{"compound": "ordered W0.875Mo0.125Se2", "space_group": "P-6m2", "system": "W antisite on the Mo site, defect formation energy minimized over growth conditions", "method": "r2SCAN+rVV10 with HSE06 band edges", "energy of formation for net charge 0 with the electron chemical potential at the VBM [eV]": 0.02}
{"compound": "InSbO4", "space_group": "P2_1/c", "system": "O-site vacancy, Wyckoff site 4e at 0.17, 0.17, 0.37, growth conditions giving the lowest defect formation energy", "method": "r2SCAN with HSE06 band edges", "remark": "further charges may be stable", "energy of formation for net charge +2 with the electron chemical potential at the VBM [eV]": -2.71, "energy of formation for net charge +1 with the electron chemical potential at the VBM [eV]": -0.73, "energy of formation for net charge 0 with the electron chemical potential at the VBM [eV]": 1.27}
{"compound": "Sr2CuGaO3S", "space_group": "P4/nmm", "system": "N on O's site, site 4f at 0.75 0.25 0.29, in the growth that favours it most", "method": "r2SCAN with HSE06 band edges", "remark": "further charges may be stable", "energy of formation for net charge 0 with the electron chemical potential at the VBM [eV]": 3.48, "energy of formation for net charge -1 with the electron chemical potential at the VBM [eV]": 4.01}
{"compound": "KCuZrSe3", "space_group": "Cmcm", "system": "Cu-site vacancy, defect formation energy minimized over growth conditions", "method": "r2SCAN with HSE06 band edges", "energy of formation for net charge 0 with the electron chemical potential at the VBM [eV]": 0.38, "energy of formation for net charge -1 with the electron chemical potential at the VBM [eV]": 0.38}
{"compound": "Cu3Ga3Te4Se2", "space_group": "C2", "system": "interstitial H, in the growth that favours it most", "method": "r2SCAN+rVV10 with HSE06 band edges", "energy of formation for net charge +1 with the electron chemical potential at the VBM [eV]": 1.27, "energy of formation for net charge -1 with the electron chemical potential at the VBM [eV]": 2.58}
{"compound": "Ge", "system": "Ni interstitial, defect formation energy minimized over growth conditions", "method": "r2SCAN with HSE06 band edges", "remark": "further charges may be stable", "energy of formation for net charge +3 with the electron chemical potential at the VBM [eV]": 2.93, "energy of formation for net charge +2 with the electron chemical potential at the VBM [eV]": 2.17, "energy of formation for net charge 0 with the electron chemical potential at the VBM [eV]": 2.02}
{"compound": "sulvanite-type Cu3TaS4", "system": "Ti incorporated on the Ta sublattice, defect formation energy minimized over growth conditions", "method": "r2SCAN with HSE06 band edges", "remark": "further charges may be stable", "energy of formation for net charge 0 with the electron chemical potential at the VBM [eV]": 0.82, "energy of formation for net charge -1 with the electron chemical potential at the VBM [eV]": 1.14}
{"compound": "RbTi2Br9", "space_group": "P2/c", "system": "Br-site vacancy, 4g, (x, y, z) = (0.29, 0.4, 0.45), μi fixed by the compound's decomposition phases", "method": "r2SCAN+rVV10 with HSE06 band edges", "remark": "further charges may be stable", "energy of formation for net charge +1 with the electron chemical potential at the VBM [eV]": -0.91, "energy of formation for net charge 0 with the electron chemical potential at the VBM [eV]": 0.76}
{"compound": "rhombohedral beta-CuSCN", "system": "Cu-site vacancy, Δμ from equilibrium with the host's decomposition products", "method": "r2SCAN with HSE06 band edges", "remark": "further charges may be stable", "energy of formation for net charge -1 with the electron chemical potential at the VBM [eV]": 0.79}
{"compound": "BaAg2O2", "space_group": "I41/amd", "system": "interstitial H, in equilibrium with the phases into which the crystal would decompose", "method": "r2SCAN with HSE06 band edges", "remark": "further charges may be stable", "energy of formation for net charge +1 with the electron chemical potential at the VBM [eV]": 0.14, "energy of formation for net charge -1 with the electron chemical potential at the VBM [eV]": 4.68}
{"compound": "RbNa2TmF6", "space_group": "R3", "system": "H interstitial, defect formation energy minimized over growth conditions", "method": "r2SCAN with HSE06 band edges", "energy of formation for net charge +1 with the electron chemical potential at the VBM [eV]": -3.49, "energy of formation for net charge 0 with the electron chemical potential at the VBM [eV]": 3.28, "energy of formation for net charge -1 with the electron chemical potential at the VBM [eV]": 8.37}
{"compound": "Bi2Mg4O9", "space_group": "P-3c1", "system": "Cl incorporated on the O sublattice, 12g, (x, y, z) = (0.03, 0.37, 0.92), μi fixed by the compound's decomposition phases", "method": "r2SCAN with HSE06 band edges", "remark": "further charges may be stable", "energy of formation for net charge +1 with the electron chemical potential at the VBM [eV]": 0.93}